Simulation summary

Formula; Case; Functional; Remark; Result
CH₂C(ads) on Ru(10-11); -; rev-vdW-DF2; -; "net Bader charge on the adsorbate -0.61 e; work function change on adsorption (one adsorbate per 0.93 nm²) -0.26 eV; highest harmonic wavenumber of the adsorbate 3034 cm-1"
CoSi(100) slab with one Sb atom substituted at the Co site 3.0 Å below its Co/Si-terminated surface; -; rev-vdW-DF2; "this method missed its lab check on pure metals; run without spin, though it may be magnetic; metastable, as a structure with a displaced host atom lies over 1 eV lower; reference state: metastable, as a structure with a displaced host atom lies over 1 eV lower"; segregation energy (from the like site 4.3 Å deep, negative if this site is favored) -0.87 eV
C at an asymmetric GB (Σ75, misorientation angle 52.2°, planes (3 -4 0)/(2 -11 10)) in Mo (bcc); most stable arrangement found, 5.37 solute atoms per nm²; r²SCAN; -; "shortest C-Mo distance 2.04 Å; mean Bader charge of the C solute atoms -1.52 e; mean Voronoi volume of the C solute atoms 10.5 Å³"
a-Al₂O₃ slab with 7.2 surface OH per nm²; "reaction Mo(CO)6 → Mo(CO)5* + CO at a full inhibitor layer of butyl(dimethylamino)dimethylsilane (bound by SiMe2(nBu)(NMe2) + H* → SiC6H15* + C2H7N; 2.7 per nm²), supercell area of 1.11 nm²"; optB88-vdW//r2SCAN+rVV10; "not checked against measurements; from a constrained structure, not a true saddle; one patch of a glass that a learned potential made; the slab has a lower form"; "transition-state energy (relative to the separated reactants) 5.14 eV; activation barrier (from the adsorbed state) 5.79 eV"